Calculated properties

With r²SCAN, we obtain for Al1 C1 Mn2 W1 (P4/mmm) an energy of formation of -0.10 eV per atom. With r²SCAN, we obtain for Ni2NbSi (Pmn21) (no spin) a calculated band gap of 0.00 eV.